Computed values

We ran LAK on r2SCAN geometries on an O atom (of a hydroxyl; neighbours In at 2.17 Å (which has 5 O), In at 2.19 Å (6 O); H at 0.979 Å; 0.98 Å from the defect) at an O vacancy holding two H (charge +2; as one H on metal and a hydroxyl; the missing O was bonded to 2 Ga; nearest metals Ga at 1.8 Å, Ga at 2.0 Å, Ga at 2.7 Å, In at 3.3 Å and In at 3.5 Å) in a-In-Ga-O (cation ratio In:Ga = 1:2) (remark: such values missed their lab check; a learned potential made the glass; the sign means little, as η is near 1) and found that its ¹⁷O quadrupolar coupling constant C_Q is -5.54 MHz and its η (EFG) is 0.72.